Calculated properties

At the r2SCAN+U level, Sr₂MnNbO₆ [No. 87] shows a mean Bader basin volume (Sr) of 15.8 Å³, a mean Bader basin volume (Mn) of 7.7 Å³, a mean Bader basin volume (Nb) of 8.7 Å³ and a mean Bader basin volume (O) of 12.8 Å³.

According to r2SCAN+rVV10, C12H12CoN10O2 [P21/c] has a field gradient Vzz (Co) of -14.5 ×10²¹ V/m², a field gradient's asymmetry (Co) of 0.70, a quadrupole coupling size (Co) of 147 MHz, a highest NQR line (Co) of 29.9 MHz, a field gradient Vzz (O) of -11.6 ×10²¹ V/m² and a field gradient's asymmetry (O) of 0.75.

According to r2SCAN meta-GGA, 6H-perovskite Ba₃TmRu₂O₉ has a shear modulus of 62.2 GPa, a Young's modulus of 162 GPa, a Poisson ratio of 0.30, a density of 7.15 g/cm³, a hydrostatic bulk modulus of 135 GPa and a universal anisotropy index of 0.16.

At the r2SCAN+rVV10 level, KBaInSb₂ [No. 12] shows a calculated least direct gap of 0.39 eV and a calculated band gap with spin-orbit coupling of 0.31 eV.

At the r2SCAN meta-GGA level, K2Th(BO3)2 [R-3m] shows an electrons per atom (filled shells, K 3p) of 6.0, a band centre from the valence band top (filled shells, K 3p) of -12.16 eV, an electrons per atom (filled shells, Th 6d) of 1.4, a band centre from the valence band top (filled shells, Th 6d) of -3.46 eV, an electrons per atom (filled shells, Th 5f) of 0.7 and a band centre from the valence band top (filled shells, Th 5f) of -2.30 eV.

According to r2SCAN meta-GGA, NiPd6Sb [C2/m] has a net magnetic moment of 0.19 μB per atom.

According to r2SCAN+rVV10 shifted to the HSE06 gap, Sr₅Sb₄ [No. 64] has a calculated onset above band gap of 0.43 eV, an onset of direct absorption at 10 per μm of 2.31 eV, a direct absorption at 589 nm of 5.4 per μm and an efficiency of an ideal solar cell 0.5 μm thick by direct absorption of 12.8 %.

According to r2SCAN meta-GGA, Ti8Al4C3O [P-3m1] has a mean Bader basin volume (Ti) of 10.3 Å³, a mean Bader basin volume (Al) of 21.7 Å³, a mean Bader basin volume (C) of 12.7 Å³ and a mean Bader basin volume (O) of 10.4 Å³.

According to r2SCAN meta-GGA, MgPd₆Zn₅ [No. 65] has an electrons per atom (filled shells, Pd 4d) of 9.6, a band centre from the Fermi level (filled shells, Pd 4d) of -3.37 eV, an electrons per atom (filled shells, Zn 3d) of 10 and a band centre from the Fermi level (filled shells, Zn 3d) of -7.51 eV.

According to r2SCAN shifted to the HSE06 gap, RbLiRuF₆ [No. 149] has a refractive index at 589 nm (across c) of 1.53 and a refractive index at 589 nm (along c) of 1.51.

At the r2SCAN+U level, Ba₄GdCo₃O₁₂ [No. 8] shows an electron density of states mass of 4.0 m_e, an effective density of conduction states at 300 K of 2e+20 per cm³, a distance to the next conduction band of its spin of 0.12 eV, a distance to the conduction bottom of the other spin of 0.65 eV, a hole mass of 4.6 m_e and a hole density of states mass of 5.5 m_e.

At the r2SCAN meta-GGA level, Mg6Pd5Cu [Immm] shows an elastic constant (C44) of 60.4 GPa, an elastic constant (C55) of 7.6 GPa and an elastic constant (C66) of 60.1 GPa.

At the r2SCAN meta-GGA level, SrMn₃Al₉ [No. 12] (remark: metallic, and in good metals electrons carry most of the heat) shows a bulk over shear modulus of 1.26, a longitudinal sound speed of 6.50 km/s, a transverse sound speed of 4.03 km/s, a mean sound speed of 4.44 km/s, a Debye temperature of 519 K and a minimum lattice thermal conductivity of 1.2 W/(m K).

According to r2SCAN meta-GGA, MnFe₂Ir [No. 123] has a plasma frequency of 3.89 eV, a rms Fermi velocity of 3.94 ×10⁵ m/s, a resistivity times mean free path of 14.0 ×10⁻¹⁶ Ω m², a lowest plasma frequency of 3.64 eV, a highest plasma frequency of 4.01 eV and a resistivity times mean free path along best axis of 13.3 ×10⁻¹⁶ Ω m².

At the r2SCAN meta-GGA level, La3Al2Ge4 [C2/m] shows an interband ε2 (0.5 eV) of 66, an interband ε2 (0.75 eV) of 39, an interband ε2 (1 eV) of 28, an interband ε2 (1.25 eV) of 24, an interband ε2 (1.5 eV) of 24 and an interband ε2 (2 eV) of 21.

At the r2SCAN meta-GGA level, Sc₅Ru₄Pb [No. 123] shows a colour CIELAB (L*) of 75, a colour CIELAB (a*) of -1, a colour CIELAB (b*) of 6 and a colour CIELAB (C*) of 6.

According to r2SCAN meta-GGA, Sr₅MgAg₂ [No. 140] has an electrons per atom (filled shells, Ag 4d) of 9.9 and a band centre from the Fermi level (filled shells, Ag 4d) of -5.00 eV.

At the r2SCAN meta-GGA level, La₂Cu₃Ga₂ [No. 12] shows a reflectance (450 nm) of 50 %, a reflectance (550 nm) of 53 %, a reflectance (633 nm) of 59 % and a reflectance (650 nm) of 60 %.

According to r2SCAN meta-GGA, V₂RhIr₉ [No. 123] has a formation energy of -0.35 eV per atom.

At the r2SCAN meta-GGA level, Cs₂As₂OF₁₀ [No. 11] shows an electrons per atom (filled shells, Cs 5p) of 6.0, a band centre from the valence band top (filled shells, Cs 5p) of -4.45 eV, an electrons per atom (filled shells, As 4s) of 0.6, a band centre from the valence band top (filled shells, As 4s) of -9.27 eV, an electrons per atom (filled shells, As 4p) of 1.0 and a band centre from the valence band top (filled shells, As 4p) of -5.35 eV.

At the r2SCAN meta-GGA level, SnP₂O₇ [No. 14] shows an elastic constant (C11) of 88.4 GPa, an elastic constant (C12) of -1.7 GPa, an elastic constant (C13) of 22.5 GPa, an elastic constant (C22) of 91.1 GPa, an elastic constant (C23) of 56.4 GPa and an elastic constant (C33) of 89.0 GPa.

At the r2SCAN meta-GGA level, Y₂Ir₇B₃ [No. 191] shows a states at the Fermi level of 0.47 per eV per atom.

According to r2SCAN meta-GGA, CeRuSi [No. 129] has a field gradient Vzz (Ru) of 4.23 ×10²¹ V/m², a field gradient's asymmetry (Ru) of 0.00, a quadrupole coupling size (Ru) of 47.0 MHz, a highest NQR line (Ru) of 14.1 MHz, a field gradient Vzz (Si) of -0.21 ×10²¹ V/m² and a field gradient's asymmetry (Si) of 0.00.

At the r2SCAN meta-GGA level, Y₂CS [No. 194] shows a formation energy of -1.51 eV per atom.

At the r2SCAN meta-GGA level, Ruddlesden-Popper Sr₃Cr₂O₇ [No. 139] shows a mean spins with what they induce (Cr) of 1.89 μB.

According to r2SCAN meta-GGA, the 99Ru Mössbauer parameters of WMnRuAl [No. 216] has an isomer shift against Ru metal (Ru) of -0.06 mm/s and a quadrupole coupling (Ru) of 0.00 mm/s.

According to r2SCAN+rVV10, Cu₂ZnSI₂ [No. 36] has a calculated least direct gap with spin-orbit coupling of 1.58 eV.

According to r2SCAN meta-GGA, CsO2 [C2/m] has an elastic constant (C46) of -4.7 GPa.

At the HSE06 hybrid DFT level, C₁₄H₁₃N₃O₄S [No. 2] shows a calculated band gap of 2.80 eV.

At the r2SCAN shifted to the HSE06 gap level, K₂SmTbO₄ [No. 10] (remark: 4f levels left out) shows an onset of direct absorption at 1 per μm of 5.48 eV, a calculated onset above band gap of 0.15 eV, an onset of direct absorption at 10 per μm of 5.68 eV, a direct absorption at 589 nm of 0.00 per μm and an efficiency of an ideal solar cell 0.5 μm thick by direct absorption of 0.0 %.

At the r2SCAN+rVV10 level, FrBi₂S₄ [No. 2] shows a calculated band gap of 1.27 eV.

At the r2SCAN+U shifted to the HSE06 gap level, BiNiPaO6 [P312] shows an onset of direct absorption at 1 per μm of 3.19 eV, a calculated onset above band gap of 0.33 eV, an onset of direct absorption at 10 per μm of 4.21 eV, a direct absorption at 589 nm of 0.00 per μm and an efficiency of an ideal solar cell 0.5 μm thick by direct absorption of 2.8 %.